Calculated properties

r2SCAN ΔSCF on r2SCAN+rVV10 geometries gives a surface Hf atom (bonded to 4 F and O, and to O and C of the adsorbate; 0.2 Å below the adsorbate-free surface's top heavy atom) beside intact adsorbed AlMe2(OiPr) on fluorinated monoclinic HfO₂(1̄11) with a surface F density of 18.3 × 10¹⁴ cm⁻² (coverage 0.76 per nm²) (remark: its lab check passed, but had no case like this; the surface is metastable, as it has a lower form; its calibration, in a metal, may not carry over; a bond of the surface opens; less sure, as electrons probably drifted into a level that the hole pulls down; less sure for a transition metal in a compound) an EB(Hf 4f7/2) (adsorbate-free surface E_vac = 0, calibrated to one experimental line) of 24.99 eV.